{"compound": "wurtzite gallium(III) nitride", "space_group": "P6_3mc", "system": "pair made of Be substituting for Ga and a Ga monovacancy, charge -1, spin 3/2, about C1 symmetry, nucleus: Ga with 4 N at 1.93 to 1.95 Å, 3.93 Å from the atom with the most spin", "method": "PBEsol on HSE06 geometries", "remark": "the sign means little, as η is near 1", "⁶⁹Ga nuclear quadrupole coupling eQV_zz/h [MHz]": -8.77}
{"compound": "hexagonal lanthanum(III) oxide", "space_group": "P-3m1", "system": "pair made of F substituting for O and a La monovacancy, charge -3, spin 1/2, on the O site with 4 La at a mean 2.39 Å, about Cs symmetry, nucleus: La with 7 O at 2.33 to 2.70 Å, 3.87 Å from the atom with the most spin, mean of 2 alike", "method": "PBEsol on HSE06 geometries", "remark": "hardly checked against measurements for such a metal; the orbital term is left out, and may be large; the isotropic part lacks core polarization", "isotropic part of the ¹³⁹La hyperfine tensor [MHz]": 17.4, "¹³⁹La dipolar hyperfine term A_dip (A∥ = A_iso + 2A_dip) [MHz]": -0.29}
{"compound": "α-In2Se3-type In2Te3 bilayer with AbBcA BaCcB stacking and the fourfold-coordinated cations of both layers away from the interface", "system": "sites lettered from the bottom, anions in capitals", "method": "r²SCAN+rVV10", "remark": "not checked against measurements; a layer's own planes slip at some shifts, so it may keep its form only by symmetry", "VBM energy at 0.33 of the Γ→M path referenced to the vacuum level above [eV]": -4.709, "projected weight of the highest-energy valence band state on layer 1 from the bottom [%]": 65, "projected weight of the highest-energy valence band state on layer 2 from the bottom [%]": 35, "vacuum-aligned CBM (top-side vacuum, 0.89 of the way from Γ to M) [eV]": -3.896, "projected weight of the lowest-energy conduction band state on layer 1 from the bottom [%]": 37, "projected weight of the lowest-energy conduction band state on layer 2 from the bottom [%]": 63}
{"compound": "amorphous SiO2 with a surface Si-CH3 density of 4.1 nm⁻²", "system": "C atom (in C4H8O; bonded to 2 H and 2 C; one of 2 alike) of reacted butanal (turned into C5H11O (with CH3 from the slab, on Si)), coverage 0.69 per nm²", "method": "r²SCAN ΔSCF on r²SCAN+rVV10 geometries", "remark": "not checked against measurements; one small patch, and a learned potential made the glass; other products may be lower", "core-level C 1s binding-energy shift (relative to C bonded to 2 H and 2 C in gaseous butanal, a mean over 2 such atoms) [eV]": -1.61, "initial-state part of the C 1s shift (relative to C bonded to 2 H and 2 C in gaseous butanal, a mean over 2 such atoms) [eV]": -0.70, "final-state (screening) part of the C 1s shift (relative to C bonded to 2 H and 2 C in gaseous butanal, a mean over 2 such atoms) [eV]": -0.91}
{"compound": "Si–N bond cleavage by water, assisted by acetic acid, in the aqueous phase for the silicon nitride cluster Si(NHSiH3)2F–NHSiH3", "system": "3 further explicit waters, etchant at 1 mol/L, an alternative to the lowest path found, associative path", "method": "r²SCAN-D4/SMD//B3LYP-D4", "remark": "this method missed its lab check; ωB97M-V's Si-N barriers are far below those from measured etch rates", "overall free-energy barrier ΔG‡ (25 °C, largest climb from the reactants or any earlier minimum) [kJ mol⁻¹]": 49.2}
{"compound": "amorphous InZnO_x (In/Zn = 1/2)", "system": "Zn atom (bonded to 4 O; 3.70 Å from the defect) at an O vacancy holding one H (charge +1; as H on metal; the missing O was bonded to 2 In and 2 Zn; nearest metals Zn at 1.9 Å, In at 2.3 Å, Zn at 2.6 Å, In at 2.7 Å and Zn at 3.1 Å)", "method": "HSE06 on r²SCAN geometries", "remark": "such values missed their lab check; a learned potential made the glass", "⁶⁷Zn quadrupole coupling constant (C_Q) [MHz]": 15.3}
{"compound": "InAs(110) (bare)", "system": "band of the antisymmetric deformation of CH3 bonded to N (3 modes per cell) at the reacting site after the step SiMe3(NMe2) → SiMe3* + NMe2*, 1.6 nm² cell", "method": "rev-vdW-DF2", "remark": "not checked against measurements; the product may have lower forms", "absolute IR intensity A per cell (E-field perpendicular to the surface) [km/mol]": 2.8}
{"compound": "cubic yttrium(III) oxide", "space_group": "Ia-3", "system": "Fe substituting for Y, on the Y site with 6 O neighbours at a mean 2.28 Å, net spin 5 μB at charge 0 and 4 μB at charge -1", "method": "HISS", "remark": "the host also self-traps holes; such values missed their lab check", "vertical emission energy for radiative hole capture at charge state -1 [eV]": 2.22, "vertical absorption energy for exciting a valence band electron to the defect at charge 0 [eV]": 4.92}
{"compound": "surface reaction Al(CH3)2Cl2* + RuCl(CO)3* ⟶ Ru(CH3)Cl(CO)3* + Al(CH3)Cl2* on the Al/Ru-terminated RuAl(110) slab", "method": "harmonic transition-state theory on RPBE//rev-vdW-DF2", "remark": "a bond is so stretched that an adsorbate may be little more than its pieces; the barrier may be far too high, as the path may not begin at the reactant's lowest pose; the path may not begin at the reactant's pose", "log10 of the forward rate constant in s⁻¹ at 200 °C, per site at unit coverages": -6.2, "log10 of the forward rate constant in s⁻¹ at 300 °C, per site at unit coverages": -2.7, "log10 of the forward rate constant in s⁻¹ at 400 °C, per site at unit coverages": -0.2}
{"compound": "an extra Be atom in amorphous W64B20N16", "system": "relaxed from the largest voids, mean over sites", "method": "RPBE on r²SCAN geometries", "remark": "not checked against measurements; a learned potential made the glass", "E_sol vs. bulk Be [eV]": -0.26}
{"compound": "Ge in place of one Ni atom 3.3 Å below the Ni/Si-terminated NiSi(010) surface", "system": "axes b < a < c", "method": "rev-vdW-DF2", "remark": "this method missed its lab check on pure metals", "E_f(Ge_Ni) vs. solid Ge and FM bulk Ni [eV]": 3.03, "energy of segregation from the corresponding site 5.0 Å deep to this site (negative if favorable) [eV]": -0.11}
{"compound": "reaction Co(Me-amd)2* → Co(CH3NC(CH2)NCH3)(Me-amd)* + H* on Si-terminated CoSi2(111) precovered with 8.1 Cl per nm²", "system": "1.49 nm² cell, Me-amd: N,N'-dimethylacetamidinate", "method": "harmonic transition-state theory on rev-vdW-DF2", "remark": "this method missed its lab check on clean surfaces' barriers; the surface itself rearranges; may be too fast, as any rise to the separated fragments isn't counted", "log10 of the reactive sticking probability at 300 °C, assuming no blocking by the layer": -14.8}
{"compound": "amorphous SiOCN with 11% H (modelled as Si40O40N18C10H14)", "system": "reaction Si-O + H2S → Si-SH + H-O of one molecule with one Si-O bond, at one 1.62 Å bond picked as typical, with the attacked Si bonded to 3 O and 1 N, and the leaving O to 2 Si at an angle of 120° to the bond", "method": "PBE0-D3(BJ) on r²SCAN+rVV10 geometries", "remark": "the glass is a bond-switching model; the attacked bond doesn't fully break", "theoretical Eg(Γ) at the transition state [eV]": 5.42, "theoretical Γ-point band gap of the product supercell [eV]": 5.97}
{"compound": "ordered Ga0.125Al0.875N", "space_group": "Cm", "system": "Mn substituting for Ga, an ordered alloy", "method": "DD-RSH-CAM", "remark": "this method missed its lab check", "lowest stable defect charge state [e]": -1}
{"compound": "C on Ga's site with added H near the interface of Si3N4 on the polar faces of GaN", "system": "0.5 Å into the GaN from interface 1, the Ga face, (0001), of GaN against Si3N4", "method": "HSE06", "remark": "one site in one model; includes a wider rearrangement of the stack; not checked against measurements", "Eb (positive = bound) vs. H_i at 4.9 Å depth in GaN, EF = E_CBM of GaN [eV]": 2.69}
{"compound": "amorphous Ga-Zn oxide (Ga:Zn = 2:1)", "system": "O atom (bonded to 2 Ga and 1 Zn; 2.94 Å from the defect) at an O vacancy (charge 0; the missing O was bonded to 2 Ga and 1 Zn; nearest metals Ga at 1.2 Å, Ga at 1.5 Å, Zn at 2.7 Å, Ga at 3.5 Å and Zn at 3.6 Å)", "method": "r2SCAN", "remark": "such values missed their lab check; a learned potential made the glass; includes a lasting rearrangement of the glass", "¹⁷O quadrupolar coupling constant C_Q [MHz]": 5.32, "quadrupole asymmetry parameter η": 0.70}
{"compound": "fivefold site of FeF3(01-12)", "system": "reaction Fe* + 3 F* + 3 HCl(g) → Fe vacancy + FeCl3(g) + 3 HF(g) at a top Fe atom (originally bonded to 5 F), 1.33 nm² cell", "method": "HSE06-D3(BJ)//r²SCAN+rVV10", "remark": "r2SCAN+rVV10 missed its lab check on which materials etch", "energy of the overall reaction per atom removed [eV]": 3.31}
{"compound": "amorphous InZnO_x (In/Zn = 1/3)", "system": "O atom (bonded to 1 In and 4 Zn at 1.96 to 2.52 Å), defect-free, quenched sample 5", "method": "r2SCAN", "remark": "such values missed their lab check; a learned potential made the glass", "¹⁷O quadrupolar coupling constant C_Q [MHz]": -0.87, "quadrupole asymmetry parameter η": 0.84}
{"compound": "stibnite antimony(III) sulfide", "system": "Na substituting for Sb, on the 4c site with 6 S neighbours at a mean 2.84 Å", "method": "r²SCAN+rVV10 with HSE06 band edges", "remark": "a charge may not be stable; a further charge may be stable", "most positive stable charge [e]": 2}
{"compound": "gas-phase protolysis Ru(C2H5)Cp(CO)2 + H2O2 → Ru(OOH)Cp(CO)2 + C2H6", "method": "PBE0-D3(BJ)//ωB97X-D3(BJ)", "remark": "the same calculation in ωB97M-V missed its lab check on activation energies", "ΔHTS (298 K, singlet, step 2 of 2, vs. separated reactants) [kJ mol⁻¹]": 59.9}
{"compound": "rhodium silicide", "space_group": "Pnma", "system": "Ag diffusion via vacancies, on Rh's site, paired with a vacancy of Rh, axes b < a < c", "method": "RPBE on r²SCAN geometries", "remark": "not checked against measurements", "solute–vacancy binding enthalpy at 0 K (positive when the pair is bound) [eV]": 0.35}
{"compound": "BN", "space_group": "F-43m", "system": "C on N's site next to C on N's site, charge -1, spin 1/2, about C2v symmetry, nucleus: B with 4 N at 1.55 to 1.57 Å, 3.05 Å from the atom with the most spin, mean of 4 alike", "method": "DD-PBE0 on HSE06 geometries", "isotropic hyperfine parameter a for ¹¹B [MHz]": 1.11, "b(¹¹B) (A∥ = a + 2b) [MHz]": 0.74, "nuclear quadrupole coupling constant of ¹¹B [MHz]": -0.13, "integrated spin magnetization in the atom's Voronoi volume [electrons]": 0.003}
{"compound": "the aqueous equilibrium [Mg(SO4)(H2O)5] ⇌ [Mg(SO4)(OH)(H2O)4]⁻ + H⁺", "system": "ligand, in any protonation state: sulfate", "method": "ωB97M-V/C-PCM//B3LYP-D4 with no outer waters and a literature proton hydration energy", "remark": "the same calculation in ωB97M-V/SMD missed its lab check", "acid dissociation exponent at 25 °C": 13.3}
{"compound": "amorphous In-Ga oxide (In:Ga = 1:1)", "system": "Ga atom (bonded to 4 O; to 5 O without the defect; 2.28 Å from the defect) at an O vacancy holding two H (charge +2; as one H on metal and a hydroxyl; the missing O was bonded to 2 In and 2 Ga; nearest metals Ga at 2.0 Å, In at 2.3 Å, Ga at 2.3 Å, In at 3.0 Å and In at 3.3 Å)", "method": "HSE06 on r²SCAN geometries", "remark": "such values missed their lab check; a learned potential made the glass; the sign means little, as η is near 1", "quadrupole interaction constant C_Q of the ⁷¹Ga nucleus [MHz]": -18.4}
{"compound": "ordered Hf0.5Zr0.5O2", "space_group": "Pc", "system": "pair made of Mg substituting for Hf and Si substituting for Hf, polar orthorhombic phase, Hf and Zr in alternate (001) planes, charge -2, C1 symmetry, local vibrational mode: the 2nd highest of 3", "method": "r2SCAN", "remark": "its lab check passed, but had no case like this", "vibrational frequency in the harmonic approximation [cm-1]": 889, "ω_harm (defect ²⁸Si → ³⁰Si) [cm-1]": 878, "harmonic LVM frequency with one ¹⁶O located 1.64 Å from the defect Si replaced by ¹⁸O [cm-1]": 872}
{"compound": "perovskite (BaTiO3)_8 containing 2 Ba-site Ca and 2 Ti-site Hf", "system": "one quasi-random cell, stress-free, space group Cm, pseudocubic axes a ≤ b ≤ c, single domain at 0 K and fixed strain", "method": "LDA", "remark": "the same calculation in r2SCAN+rVV10 missed its lab check; functionals disagree over twofold along one direction; the cell is polar, so this may be a frozen ferroelectric's response", "orientationally averaged static dielectric constant": 101, "static dielectric tensor component εaa": 139, "static κ along the b axis": 139, "static εr along c": 26.8}
{"compound": "molybdenum", "space_group": "Im-3m", "system": "ordered substitutional alloy with Pt occupying 1/16 of the Mo sites, neutral Mo15Pt cell of symmetry Pm-3m, in tension along [100], other stresses relaxed", "method": "PBEsol", "remark": "not checked against measurements; earlier instabilities weren't tested", "ideal tensile strength σ_ideal at the first Cauchy stress maximum [GPa]": 20.9, "nominal tensile strain at the stress maximum [%]": 11.1, "relative change in theoretical tensile strength σth vs. the pure host [%]": -30.4}
{"compound": "α-aluminium oxide", "space_group": "R-3c", "system": "pair made of Cl substituting for O and Mg substituting for Al, charge +1, spin 1/2, about C1 symmetry, nucleus: Mg with 4 O at 1.86 to 2.22 Å and 1 Cl at 2.32 Å, part of the defect, 2.62 Å from the atom with the most spin", "method": "HSE06", "remark": "this charge is never the stable one; the isotropic part lacks core polarization", "A_iso(²⁵Mg) [MHz]": 1.13, "axial component b of the ²⁵Mg hyperfine tensor (A∥ = A_iso + 2b) [MHz]": -0.20}
{"compound": "reaction NiCl* → Ni* + Cl* on Ni-terminated δ-Ni2Si(100) (axes b < a < c) precovered with 15.3 Si per nm²", "system": "1.05 nm² cell", "method": "rev-vdW-DF2", "remark": "this method puts whole depositions too far uphill; a bond is so stretched that an adsorbate may be little more than its pieces", "energy of reaction with all species adsorbed separately [eV]": -0.31}
{"compound": "4H-silicon carbide", "space_group": "P6_3mc", "system": "pair made of B substituting for C and Mg substituting for Si, on the hexagonal site of C and the hexagonal site of Si, net spin 0 μB at charge +3 and 1 μB at charge +2, in a metastable form at charge +2", "method": "HSE06", "remark": "it has rearranged away from the named sites; the same atoms are lower as another defect; one charge is never the lowest (negative U)", "E(3+/2+) - E_VBM [eV]": 1.31, "E_CBM - E(3+/2+) [eV]": 1.83}
{"compound": "amorphous In-Ga-Zn oxide (In:Ga:Zn = 5:1:6)", "system": "In atom (with a share of the trapped electrons; neighbours O at 2.05, 2.18 and 2.18 Å; nearest metal In at 2.89 Å; 1.56 Å from the defect) at an O vacancy (charge 0; the missing O was bonded to 2 In and 2 Zn; nearest metals In at 1.6 Å, In at 1.9 Å, Zn at 2.3 Å, Zn at 2.7 Å and Zn at 2.9 Å)", "method": "HSE06 ΔSCF on r²SCAN geometries", "remark": "not checked against measurements; a learned potential made the glass", "indium 3d core-level binding energy minus its mean value in the film without defects [eV]": -0.70}
{"compound": "clean (10-10) surface of β-Si3N4", "system": "C atom (bonded to H, 2 C and Ru; one of 10 alike) of intact adsorbed RuCp2, coverage 0.76 per nm²", "method": "r²SCAN ΔSCF on r²SCAN+rVV10 geometries", "remark": "not checked against measurements", "core-level C 1s binding-energy shift (relative to C bonded to H, 2 C and Ru in gaseous RuCp2) [eV]": 1.45, "initial-state part of the C 1s shift (relative to C bonded to H, 2 C and Ru in gaseous RuCp2) [eV]": 2.50, "final-state (screening) part of the C 1s shift (relative to C bonded to H, 2 C and Ru in gaseous RuCp2) [eV]": -1.05}